Calculated properties

We ran HSE06 on r²SCAN geometries on an H atom (neighbours In at 1.80 Å (which has 4 O), In at 2.27 Å (5 O); nearest O at 2.39 and 2.64 Å) at an O vacancy holding one H (charge -1; as H on metal; the missing O was bonded to 3 In and 1 Zn; nearest metals In at 2.0 Å, Zn at 2.4 Å, In at 2.4 Å, In at 2.5 Å and Zn at 2.9 Å) in amorphous In-Ga-Zn oxide (In:Ga:Zn = 2:1:3) (remark: such values missed their lab check, which had only other elements; a learned potential made the glass; metals trap two of the electrons, and in HSE06 such forms are almost never as stable as charge +1; includes a lasting rearrangement of the glass) and found that its ²H quadrupolar coupling constant (C_Q) is 0.047 MHz and its asymmetry parameter of the nuclear quadrupole interaction is 0.24. When an H atom (neighbours Ga at 1.57 Å (which has 3 O), In at 2.15 Å (5 O); nearest O at 2.62 and 2.65 Å) at an O vacancy holding one H (charge -1; as H on metal; the missing O was bonded to 1 In and 2 Ga; nearest metals Ga at 1.8 Å, In at 2.4 Å, Ga at 2.8 Å, In at 3.4 Å and Ga at 3.5 Å) in amorphous mixed oxide of indium, gallium and zinc in the atomic proportions 3:2:1 is calculated with LAK on r²SCAN geometries (remark: such values missed their lab check, which had only other elements; a learned potential made the glass; it may ionize in a larger cell; metals trap two of the electrons, and in HSE06 such forms are almost never as stable as charge +1), the ²H quadrupolar coupling constant (C_Q) is 0.082 MHz and the asymmetry parameter of the nuclear quadrupole interaction is 0.19. When an H atom (neighbours Zn at 1.62 Å (which has 3 O), Zn at 1.67 Å (3 O); nearest O at 2.57 and 2.75 Å) at an O vacancy holding one H (charge -1; as H on metal; the missing O was bonded to 2 In and 2 Zn; nearest metals Zn at 2.1 Å, Zn at 2.2 Å, In at 2.5 Å, In at 2.5 Å and In at 3.2 Å) in amorphous In-Zn oxide (In:Zn = 2:1) is calculated with LAK on r²SCAN geometries (remark: such values missed their lab check, which had only other elements; a learned potential made the glass; the structure isn't a minimum in HSE06; it may ionize in a larger cell; metals trap two of the electrons, and in HSE06 such forms are almost never as stable as charge +1; includes a lasting rearrangement of the glass), the ²H quadrupolar coupling constant (C_Q) is 0.056 MHz and the asymmetry parameter of the nuclear quadrupole interaction is 0.78. When an H atom (of a hydroxyl; nearest O at 0.983 and 1.71 Å; its O has Ga at 1.86 Å (which has 5 O), Zn at 1.94 Å (4 O)) at interstitial H (charge -1; as a hydroxyl; nearest metals Zn at 2.4 Å, Ga at 2.5 Å, Ga at 2.6 Å, Zn at 2.7 Å and Ga at 3.0 Å) in amorphous GaZnO_x (Ga/Zn = 1/1) is calculated with r²SCAN (remark: such values missed their lab check, which had only other elements; a learned potential made the glass; metals trap two of the electrons; includes a lasting rearrangement of the glass), the ²H quadrupolar coupling constant (C_Q) is 0.231 MHz and the asymmetry parameter of the nuclear quadrupole interaction is 0.06. When an H atom (neighbours Ga at 1.61 Å (which has 4 O), Zn at 1.78 Å (3 O); nearest O at 2.26 and 2.57 Å) at an O vacancy with one H 3.8 Å away (charge -1; as H on metal; the missing O was bonded to 1 Ga and 2 Zn; the metals nearest to the vacant site are In at 1.6 Å, In at 1.8 Å, Zn at 1.9 Å, Zn at 3.5 Å and In at 3.6 Å) in amorphous mixed oxide of indium, gallium and zinc in the atomic proportions 5:1:3 is calculated with HSE06 on r²SCAN geometries (remark: such values missed their lab check, which had only other elements; a learned potential made the glass; it may ionize in a larger cell; metals trap two of the electrons, and in HSE06 such forms are almost never as stable as charge +1), the ²H quadrupolar coupling constant (C_Q) is 0.084 MHz and the asymmetry parameter of the nuclear quadrupole interaction is 0.26. We ran HSE06 on r²SCAN geometries on an H atom (neighbours Ga at 1.60 Å (which has 4 O); nearest O at 2.78 and 2.80 Å) at an O vacancy holding one H (charge +1; as H on metal; the missing O was bonded to 1 In and 2 Ga; nearest metals Ga at 2.1 Å, In at 2.5 Å, Ga at 2.6 Å, Ga at 3.2 Å and Ga at 3.4 Å) in amorphous In-Ga-Zn oxide (In:Ga:Zn = 1:4:1) (remark: such values missed their lab check, which had only other elements; a learned potential made the glass) and found that its ²H quadrupolar coupling constant (C_Q) is 0.069 MHz and its asymmetry parameter of the nuclear quadrupole interaction is 0.03.